DFT results

| Compound | Case | Functional | Remark | Result |
|---|---|---|---|---|
| bare tungsten(110) | tetrakis(tert-butoxo)hafnium adsorbed on a full inhibitor layer of (dimethylamino)trimethylsilane (bound by SiMe3(NMe2) → SiC5H14N* + ½ H2; 2.0 per nm²), A = 1.48 nm², P = 10 Pa | transition-state theory on r²SCAN+rVV10 | not checked against measurements; with estimated vibrations | log10(θ) at adsorption-desorption equilibrium for the intact molecule, 250 °C, reactions ignored -10.4 |
| amorphous WO₃ with 4.1 × 10¹⁴ OH/cm² (model of W native oxide) | MoO2Cl2 adsorbed on a full inhibitor layer of bis(dimethylamino)dimethylsilane (bound by SiMe2(NMe2)2 + 2 H* → SiC4H13N* + C2H7N; 2.0 per nm²), less one molecule per cell,, A = 1.46 nm², P = 10 Pa | transition-state theory on rev-vdW-DF2//r²SCAN+rVV10 | not checked against measurements; one patch of a glass that a learned potential made; with estimated vibrations | log10(θ) at adsorption-desorption equilibrium for the intact molecule, 400 °C, reactions ignored -5.5 |
| bare Ru(0001) | HfI4 adsorbed on a full inhibitor layer of butanal (bound by butanal → C4H7O* + ½ H2; 3.8 per nm²), less one molecule per cell,, 1.57 nm² cell, gas at 10 Pa | transition-state theory on optB88-vdW//r²SCAN+rVV10 | not checked against measurements; with estimated vibrations | log10(θ) at adsorption-desorption equilibrium for the intact molecule, 250 °C, reactions ignored 0.0 |
| amorphous HfO₂ surface bearing 6.7 OH groups per nm² | chlorotrimethylsilane adsorbed, A = 1.19 nm², P = 10 Pa | transition-state theory on r²SCAN+rVV10 | not checked against measurements; one patch of a glass that a learned potential made | log10(θ) at adsorption-desorption equilibrium for the intact molecule, 250 °C, reactions ignored -4.8 |
| β-Si₃N₄(0001) surface with OH and NH densities of 6.0 and 6.0 nm⁻², respectively | tetrakis(tert-butoxo)hafnium adsorbed, A = 1.50 nm², P = 10 Pa | transition-state theory on HSE06-D3(BJ)//r²SCAN+rVV10 | not checked against measurements; the slab has a lower form | log10(θ) at adsorption-desorption equilibrium for the intact molecule, 250 °C, reactions ignored -7.8 |
| bare TiN(100) | bis(ethylcyclopentadienyl)ruthenium adsorbed on a full inhibitor layer of acetic acid (bound by AcOH → C2H3O2* + ½ H2; 5.6 per nm²), 1.78 nm² cell, gas at 10 Pa | transition-state theory on optB88-vdW//r²SCAN+rVV10 | not checked against measurements; with estimated vibrations | log10(θ) at adsorption-desorption equilibrium for the intact molecule, 250 °C, reactions ignored -7.9 |
| methylated amorphous SiO2 (a model of SiOCH), with 2.8 Si-CH3 and 1.4 OH per nm² | tricarbonyl(trimethylenemethane)ruthenium adsorbed on a full inhibitor layer of 1,3-dimethylimidazol-2-ylidene (bound by IMe + H* → C5H9N2*; 0.7 per nm²), 1.45 nm² cell, gas at 10 Pa | transition-state theory on r²SCAN+rVV10 | not checked against measurements; one patch of a glass that a learned potential made; the slab may have a lower form; with estimated vibrations | log10(θ) at adsorption-desorption equilibrium for the intact molecule, 250 °C, reactions ignored -9.2 |
| amorphous Al₂O₃ surface bearing 7.2 OH groups per nm² | MoO2Cl2 adsorbed on a full inhibitor layer of 2,2,6,6-tetramethyl-3,5-heptanedione (enol) (bound by Hthd + OH* → C11H19O2* + H2O; 1.8 per nm²), less one molecule per cell,, A = 1.11 nm², P = 10 Pa | transition-state theory on r²SCAN+rVV10 | not checked against measurements; one patch of a glass that a learned potential made; the slab has a lower form; with estimated vibrations | log10(θ) at adsorption-desorption equilibrium for the intact molecule, 400 °C, reactions ignored -1.2 |
| amorphous Ta2O5 with 4.7 OH per nm² | tricarbonyl(cycloheptatriene)molybdenum adsorbed, 1.27 nm² cell, gas at 10 Pa | transition-state theory on HSE06-D3(BJ)//r²SCAN+rVV10 | not checked against measurements; one patch of a glass that a learned potential made; the slab has a lower form | log10(θ) at adsorption-desorption equilibrium for the intact molecule, 250 °C, reactions ignored -0.3 |
| bare molybdenum(110) | bis(acetylacetonato)dioxomolybdenum adsorbed on a full inhibitor layer of (dimethylamino)trimethylsilane (bound by SiMe3(NMe2) → SiC5H14N* + ½ H2; 2.0 per nm²), A = 1.54 nm², P = 10 Pa | transition-state theory on rev-vdW-DF2//r²SCAN+rVV10 | not checked against measurements; the inhibitors move aside, over an unknown barrier; with estimated vibrations | log10(θ) at adsorption-desorption equilibrium for the intact molecule, 250 °C, reactions ignored 0.0 |
| bare copper(111) | tetrakis(dimethylamido)hafnium adsorbed on a full inhibitor layer of iodoethane (bound by EtI → C2H5* + I*; 2.7 per nm²), less one molecule per cell,, A = 1.48 nm², P = 10 Pa | transition-state theory on r²SCAN+rVV10 | not checked against measurements; with estimated vibrations | log10(θ) at adsorption-desorption equilibrium for the intact molecule, 250 °C, reactions ignored -5.5 |
| amorphous TiO₂ surface bearing 4.1 OH groups per nm² | acetic acid adsorbed, A = 1.46 nm², P = 10 Pa | transition-state theory on r²SCAN+rVV10 | not checked against measurements; one patch of a glass that a learned potential made | log10(θ) at adsorption-desorption equilibrium for the intact molecule, 250 °C, reactions ignored -1.5 |